First-principles data

Compound, Symmetry, Case, Theory, Result
infinite-layer GdNiO₂, -, under 12 GPa pressure, PBEsol, cell parameter a 3.760 Å; lattice parameter c 3.063 Å; crystallographic density D_x 9.511 g/cc; mean nearest-neighbor separation 2.016 Å; minimum first-shell coordination distance d_min of Ni 1.880 Å; longest Ni–neighbour distance in the first coordination sphere 1.880 Å
Cd3PbTe4, Pm-3m, -, PET-MAD-S 1.6 (machine-learned potential), E_f -0.42 eV/atom